1. a-Se0.55As0.27Ge0.18: r²SCAN+rVV10 (remark: a learned potential made the glass) electronic contribution to the dielectric constant 7.63, relative permittivity εr (static) 11.0
2. amorphous indium gallium oxide (Ga/(In+Ga) = 0.05): r²SCAN+rVV10 (remark: a learned potential made the glass) electronic contribution to the dielectric constant 4.49, relative permittivity εr (static) 16.7
3. a-Sn0.7Si0.16Zn0.14O1.86: r²SCAN+rVV10 (remark: a learned potential made the glass) electronic contribution to the dielectric constant 3.92, relative permittivity εr (static) 12.2
4. a-Si0.47Hf0.32Y0.21O1.9: r²SCAN+rVV10 (remark: a learned potential made the glass) electronic contribution to the dielectric constant 3.23, relative permittivity εr (static) 11.3